formula  system  method  remark  result
an O vacancy in amorphous Ga2O3  180-atom sample no. 1  r2SCAN + transition-state theory  a learned potential made the glass; not checked against measurements  log₁₀(D / cm² s⁻¹) at 100 °C for E_F = E_CBM, including trapping at q = 0 -29.8; log₁₀(D / cm² s⁻¹) at 200 °C for E_F = E_CBM, including trapping at q = 0 -23.5; log₁₀(D / cm² s⁻¹) at 300 °C for E_F = E_CBM, including trapping at q = 0 -19.4; log₁₀(D / cm² s⁻¹) at 400 °C for E_F = E_CBM, including trapping at q = 0 -16.5
bare W(110)  inhibitor layer of pinacolborane (bound by HBpin → BC6H12O2* + ½ H2), 1.48 nm² cell  rev-vdW-DF2//r2SCAN+rVV10  r2SCAN+rVV10 missed its lab check on layers' densities and losses; its electronic state is in doubt; this form may be reached only by further steps  reaction energy per added molecule from 2.7 to 3.4 per nm² 3.34 eV